DFT results

GeSi4C in Imm2 by r2SCAN+rVV10 => average DOS within approximately ±0.2 eV of the Fermi level 0.016 states/eV per atom
Y2Pt4In3 in #164 by DFT (r2SCAN) => average DOS within approximately ±0.2 eV of the Fermi level 0.442 states/eV per atom
PdNiSn2 in P21/m, at 6 GPa by optB88-vdW => average DOS within approximately ±0.2 eV of the Fermi level 0.329 states/eV per atom
Ti2Se3 in #166, uniaxial strain ∥ [11-20]: +2% by rVV10 => average DOS within approximately ±0.2 eV of the Fermi level 1.032 states/eV per atom, strain energy Es 1.871 meV/atom, uniaxial stress (tension positive) 1.644 GPa